Simulation summary

Formula, Space group, System, Theory, Result, measured
orthorhombic Be3PoTe2, No. 36, -, r2SCAN+rVV10, "r2SCAN phonon thermal conductivity in the a direction at room temperature from Boltzmann transport theory 24.94 W/(m·K); phonon thermal conductivity along b at room temperature from r²SCAN Boltzmann transport calculations 26.24 W/(m·K); lattice thermal conductivity κ_L in the c direction at room temperature from the phonon BTE with the r2SCAN functional 30.52 W/(m·K); phonon mean-free-path at a normalised accumulated thermal conductivity of 0.5 at room temperature (Peierls–Boltzmann equation, r²SCAN) 142.7 nm; average LTC at room temperature excluding isotope scattering, from r2SCAN Boltzmann transport calculations 35.24 W/(m·K); four-phonon scattering fraction for heat-carrying modes at room temperature from the Boltzmann transport equation with r2SCAN 7.2 %", -
Ca3In4O8, I4/mmm, -, r2SCAN, lowest principal plasma energy 3.70 eV; middle principal plasma frequency normalised by the highest 0.92; flat-surface absorptance averaged over the solar spectrum 44 %; visible light transmittance of a film 10 nm thick 98 %; −ε_1/ε_2 at 633 nm 1.35; reflectance at 633 nm 52 %, -
orthorhombic LaC2 (lanthanum carbide), No. 71, (120) face, r2SCAN+rVV10, E_vac − E_F 2.58 eV, -
zircon-type ZrSiO4, -, temperature: 300, "Boltzmann equation in PET-MAD, on a structure that the potential relaxed and DFT didn't", "mean LTC at room temperature (phonon Boltzmann equation, machine-learned force field) 23.39 W/(m·K); κ_L along the highest-κ_L direction (BTE, MLIP, 300 K) 29.70 W/(m·K); lattice thermal conductivity along the least conductive direction at room temperature (BTE, machine-learned potential) 20.23 W/(m·K); max/min LTC anisotropy at room temperature (MLIP-BTE) 1.47; isotropic average of κ_l at room temperature in the absence of isotopic disorder (MLFF-based Boltzmann transport calculation) 23.94 W/(m·K); MLIP-BTE average phonon linewidth normalized by frequency at room temperature 0.80 %", "thermal conductivity 5.02 W/(m K) (zircon, ceramic, 298 K)"
orthorhombic BaFe2OS2, No. 59, -, r2SCAN, shear modulus μ 29 GPa; modulus of elasticity in tension 73 GPa, -
tetragonal K13Sr6O6(001) surface, No. 123, -, r2SCAN, surface formation energy 0.07 J/m2, -
orthorhombic Ta3Bi13H4, No. 51, -, r2SCAN, bulk modulus B 36 GPa, -
CsHg2AlSe4, P3121, temperature: 300, r2SCAN, "phonon thermal conductivity κ_ph in the direction where it is highest, from the Boltzmann equation with r2SCAN at room temperature 0.67 W/(m·K); average LTC at room temperature excluding isotope scattering, from r2SCAN Boltzmann transport calculations 0.53 W/(m·K); four-phonon scattering fraction for heat-carrying modes at room temperature from the Boltzmann transport equation with r2SCAN 15.0 %; phonon mean-free-path at a normalised accumulated thermal conductivity of 0.5 at room temperature (Peierls–Boltzmann equation, r²SCAN) 9.8 nm; r2SCAN phonon thermal conductivity in the a direction at room temperature from Boltzmann transport theory 0.67 W/(m·K); phonon thermal conductivity along b at room temperature from r²SCAN Boltzmann transport calculations 0.67 W/(m·K)", -
tetragonal AlBN2, No. 122, -, r2SCAN, bulk modulus B 279 GPa, -
tetragonal MoOF4 (molybdenum oxide tetrafluoride), No. 79, -, r2SCAN, frequency of the highest optical mode at q = 0 neglecting LO–TO splitting 972 cm⁻¹; frequency of the most intense Raman mode in the 700–1400 cm⁻¹ range 972 cm⁻¹; scattering efficiency S of the strongest band at Raman shifts from 700 to 1400 cm⁻¹ 193.6 10⁻⁹ per cm and steradian; peak area of the strongest Raman mode in the 700–1400 cm⁻¹ region normalized to the area of the entire spectrum 46 %; combined scattering efficiency of all Raman peaks from 700 to 1400 cm⁻¹ (longitudinal optical phonons omitted) 247.9 10⁻⁹ per cm and steradian, -
rhombohedral ordered PtSn0.5Si0.5Se, No. 146, -, r2SCAN+rVV10, shear modulus μ 71 GPa; modulus of elasticity in tension 181 GPa, -
tetragonal NbMo2, No. 139, -, r2SCAN, ΔE_f -0.12 eV/atom, -